DFT results

Ba₂TiS₄ (space group #62), p-type conduction; HSE06 + SOC; thermopower at 600 K for a doping level of 1e+18 cm⁻³ 683 μV K⁻¹; thermopower at 600 K for a doping level of 1e+19 cm⁻³ 485 μV K⁻¹; thermopower at 600 K for a doping level of 1e+20 cm⁻³ 295 μV K⁻¹; thermopower at 600 K for a doping level of 1e+21 cm⁻³ 132 μV K⁻¹
Cs₂P₂S₆ (space group #71); r2SCAN+rVV10; averaged Cs self-IFC 32 N/m; averaged P self-IFC 380 N/m; averaged S self-IFC 152 N/m
Ca₂CdAs₂ (space group #36); r2SCAN meta-GGA (remark: signs depend on the cell's orientation); NLO coefficient d33 -23.8 pm/V; NLO coefficient d31 11.1 pm/V; NLO coefficient d32 -10.8 pm/V
Sr₂PdPt₃Al₄ (space group #115); PBEsol + SOC; dimensionless electron–phonon coupling (EPC) strength λ 0.42; percentage of the electron-phonon coupling constant λ from the three lowest branches 38 %; SC transition temperature (Tc) 0.22 K; anisotropic superconducting transition temperature 0.24 K; critical temperature Tc estimated with McMillan's equation 0.28 K; Tc (Allen-Dynes) 0.29 K